CuCrSe2 [R3m], at 15 GPa | GGA-PBEsol (remark: without LO-TO splitting) | top zone-centre optical mode: 337 1/cm
MgLi2SnTe4 [I-4], at 3 GPa | HSE (remark: without LO-TO splitting) | top zone-centre optical mode: 381 1/cm
La3SnO [Pm-3m], -1.6% biaxial strain in the (001) plane | r²SCAN (remark: without LO-TO splitting) | top zone-centre optical mode: 367 1/cm
NbZr3Ga2 [Fmm2] | GGA-PBEsol (remark: without LO-TO splitting) | top zone-centre optical mode: 256 1/cm